First-principles data

formula, space group, theory, remark, E_form [eV per atom]
tetragonal intermetallic V₂Pd₃, I4/mmm, r²SCAN, -, -0.23
tetragonal intermetallic Nb₂Fe, I4/mcm, MACE-MPA-0 (machine-learned potential), -, -0.09
trigonal Al3 Bi1 In1 P3, P3m1, GGA-PBEsol, -, -0.23
monoclinic In4 O5 Te1, C2/m, MACE-MPA-0 (machine-learned potential), -, -1.15
LuAuSi, P63/mmc, MACE-MPA-0 (machine-learned potential), -, -0.75
Sr4SbBiO, I4mm, LDA, -, -1.80
monoclinic ordered MoGe₀.₅Si₁.₅, C2, HSE, doubtful: it includes the strain energy of another functional's geometry, -0.33
trigonal As1 Cl6 Mg1 Rb1, P312, BEEF-vdW, -, -1.51
trigonal ZrVNbN₃ (zirconium vanadium niobium nitride), P3m1, RPA@r2SCAN, -, -1.27
orthorhombic intermetallic Au₂AgAl, Immm, HSE, -, -0.21
orthorhombic SrPbHf₂O₆ (strontium lead hafnium oxide), Imm2, optB86b-vdW, doubtful: it includes the strain energy of another functional's geometry, -3.23
tetragonal Ge2 La1 Nb1 O8, I4̄, GGA-PBEsol, -, -2.34